Calculated properties

[DFT-r2SCAN] CdF6GaLi in #163: enthalpy of formation = -2.85 eV/atom
[DFT-r2SCAN] Mg2Mn3NiO8 in #2: net magnetization = 0.07 μB/atom
[DFT-r2SCAN] Mg3O4Zn in #221: enthalpy of formation = -2.62 eV/atom
[HSE06 with spin-orbit coupling] antifluorite Mg2Pb: HSE06+SOC band gap = 0.00 eV, E_inv (HSE06, negative for inverted bands) = 0.14 eV
[PBE0] F3La in #176: enthalpy of formation = -4.37 eV/atom; vs experimental value: F3La (P-3c1): formation enthalpy = -1700 kJ/mol
[r2SCAN+rVV10] AgAuI2 in #12: atomic volume = 32.7 A^3/atom
[DFT-PBE] rhombohedral CaO4U: enthalpy of formation = -3.21 eV/atom; vs experimental value: formation enthalpy = -1998.3 kJ/mol (298 K)
[r2SCAN+rVV10] Ba2Cu2Se4Zn in #70: atomic volume = 26.9 A^3/atom